With RPBE at r2SCAN's lattice, we obtain for a defect pair of the O self-interstitial and an interstitial H atom (O_{i}–H_{i}) in baddeleyite (zirconium oxide) (defect charge +1, O site with CN = 3, C1 point symmetry) a H–O bond length at the defect of 0.979 Å, a H···O distance from the defect H atom to the nearest acceptor it points toward of 1.936 Å and an O–O bond length at the defect of 1.497 Å.

With RPBE at r2SCAN's lattice, we obtain for a defect pair of an interstitial H atom and a substitutional In impurity at the Ga site (H_{i}–In_{Ga}) in β-gallia (defect charge +1, Ga site with CN = 6, C1 point symmetry) a H-O bond distance at the defect in the 80-site cell with one k-point of 1.014 Å and a H···O separation between the defect's hydrogen atom and the nearest acceptor it points towards in the 80-site cell with a single k-point of 1.63 Å.

Calculations on a defect pair of an interstitial H atom and a substitutional Y impurity at the Al site (H_{i}–Y_{Al}) in alpha-aluminium oxide (No. 167) (charge state +1, C1 symmetry) with HSE06 at r2SCAN's lattice yield a H–O bond length at the defect of 0.986 Å and a H···O distance from the defect H atom to the nearest acceptor it points toward of 1.727 Å.

With HSE06 at r2SCAN's lattice, we obtain for a defect pair of an interstitial H atom and a substitutional Ca impurity at the Hf site (H_{i}–Ca_{Hf}) in monoclinic hafnium dioxide (No. 14) (charge state -1, C1 symmetry) a H–O bond length at the defect of 0.986 Å and a H···O distance from the defect H atom to the nearest acceptor it points toward of 1.758 Å.